{"compound": "face-centered cubic Cu", "system": "+2.4% uniaxial strain along [111]", "method": "revTPSS", "density of states within about 0.2 eV of the Fermi energy [states/eV per atom]": 0.295, "average v_F [10⁵ m/s]": 11.00, "strain energy per atom [meV/atom]": 4.016, "uniaxial tensile stress (negative in compression) [GPa]": 5.435}
{"compound": "GeSc2Se2Te2", "space_group": "I-4m2", "system": "+3% uniaxial strain along [100]", "method": "PET-OMAD-S (machine-learned potential)", "atomic volume [Å3/atom]": 26.2}
{"compound": "TaNbO₅", "space_group": "Pmn2₁", "system": "+1% uniaxial strain along [001]", "method": "PBE", "unit cell dimension a [angstrom]": 3.840, "b [angstrom]": 3.943, "c-axis length [angstrom]": 13.20, "ρ_calc [g/cm^3]": 5.883, "avg. NN distance r_NN [angstrom]": 1.888, "min. O–1NN distance [angstrom]": 1.798}
{"compound": "Mg₃ZnSe₄", "space_group": "P4̄3m", "method": "AM05", "conduction-band effective mass [m_e]": 0.17}
{"compound": "Mo₄S₆SeTe", "space_group": "Pm", "method": "GLLB-SC", "remark": "doubtful", "conduction-band effective mass [m_e]": 0.64}
{"compound": "TaTi3O8", "space_group": "Cmmm", "method": "PET-OMat-S (machine-learned potential)", "bulk elastic modulus [GPa]": 213}
{"compound": "rock-salt InN", "space_group": "Fm-3m", "system": "on the lattice of ScN", "method": "PBEsol", "VRH shear modulus G [GPa]": 145.1, "VRH-averaged elastic modulus E [GPa]": 374.8, "elastic tensor component C11 [GPa]": 508.8, "elastic tensor component C12 [GPa]": 196.3, "elastic tensor component C44 [GPa]": 138.0}
{"compound": "Ga3TeSeS", "system": "sheet, +0.75% biaxial strain in its plane", "method": "LDA", "conduction-band effective mass [m_e]": 0.18}